Sc+Mo co-substituted HfO2 with the tetragonal P42/nmc structure (cation-site fractions: 12.5% Sc, 6.25% Mo), zero stress, one Hf26Sc4Mo2O64 special quasirandom structure (SQS) by r²SCAN (remark: the same calculation in r2SCAN+rVV10 missed its lab check; the tetragonal cell is distorted, and is tetragonal only on average) → mean static k value at fixed strain 32.9, lowest eigenvalue of the clamped static dielectric tensor 22.1, intermediate principal static κ at fixed strain 35.0, highest principal static k value at fixed strain 41.6
perovskite-phase BaTiO3 with Cd occupying 1 of the Ba sites in 8 formula units, stress-free, space group Amm2, pseudocubic axes a ≤ b ≤ c, single domain at 0 K and fixed strain by DFT-LDA (remark: the same calculation in r2SCAN+rVV10 missed its lab check; a very soft mode makes the permittivity uncertain along one axis; functionals disagree over twofold along one direction; functionals give different space groups; the cell is polar, so this may be a frozen ferroelectric's response; one mode may be slightly unstable) → ⟨ε_s⟩ 217, static dielectric constant along a 520, static κ along the b axis 65.0, static permittivity ε_c 65.0
polar orthorhombic Hf0.5Zr0.5O2 (space group Pca2_1) with 3.12% of the cations replaced by Y and 3.12% by P, zero stress, one Hf15Zr15YPO64 special quasirandom structure (SQS) by r²SCAN → mean static k value at fixed strain 24.0, κ along the long axis a (static, fixed strain) 20.5, κ along b (static, fixed strain) 25.4, static k value along the polar c axis at fixed strain 26.2
Er-doped anatase TiO2 with 1 Er on the Ti sublattice and 1 H at interstitial sites per 16 f.u., lowest-energy arrangement found, relaxed stress-free, SG Pm, a ≤ b per the ideal anatase lattice, single domain at 0 K with strain fixed by DFT-LDA (remark: the same calculation in r2SCAN+rVV10 missed its lab check; a very soft mode makes the permittivity uncertain along one axis) → ⟨ε_s⟩ 46.5, static dielectric constant along a 54.5, static κ along the b axis 59.2, static permittivity ε_c 25.7
polar orthorhombic Hf0.5Zr0.5O2 (space group Pca2_1) with 3.12% of the cations replaced by Si and 3.12% by Ce, zero stress, one Hf15Zr15SiCeO64 special quasirandom structure (SQS) by HSE → mean static k value at fixed strain 23.5, κ along the long axis a (static, fixed strain) 20.3, κ along b (static, fixed strain) 24.8, static k value along the polar c axis at fixed strain 25.5
(110)-stacked superlattice of perovskite-structured BaTiO3 and CaTiO3, 1 and 1 cation planes in turn, stress-free, space group Amm2, pseudocubic axes a ≤ b, single domain at 0 K and fixed strain by GGA-PBEsol (remark: the same calculation in r2SCAN+rVV10 missed its lab check; functionals give different forms of the perovskite cell; the cell is polar, so this may be a frozen ferroelectric's response) → ⟨ε_s⟩ 37.7, cross-plane static dielectric constant κ 33.3, static dielectric constant along a 46.5, static κ along the b axis 17.0, static permittivity ε_c 49.6
anatase-structured TiO2–SnO2 ordered as a (100) superlattice, 2 and 1 cation planes in turn, stress-free, space group Imma, the ideal anatase cell's axes, single domain at 0 K and fixed strain by GGA-PBEsol (remark: the same calculation in r2SCAN+rVV10 missed its lab check) → ⟨ε_s⟩ 42.7, cross-plane static dielectric constant κ 40.6, static dielectric constant along a 40.6, static κ along the b axis 66.6, static permittivity ε_c 20.8
Ba/W co-substituted Hf0.5Zr0.5O2 (monoclinic, P21/c) with cation fractions of 3.12% and 3.12%, respectively, zero stress, one Hf15Zr15BaWO64 special quasirandom structure (SQS) by HSE → mean static k value at fixed strain 20.6, lowest eigenvalue of the clamped static dielectric tensor 16.9, intermediate principal static κ at fixed strain 20.8, highest principal static k value at fixed strain 24.1
vacancy-compensated K-doped Hf0.5Zr0.5O2 (monoclinic, P21/c) with 6.25% K on cation sites and 4.69% vacancies on O sites, zero stress, one Hf15Zr15K2O61 special quasirandom structure (SQS) by r2SCAN+rVV10 → mean static k value at fixed strain 17.9, lowest eigenvalue of the clamped static dielectric tensor 15.2, intermediate principal static κ at fixed strain 19.1, highest principal static k value at fixed strain 19.3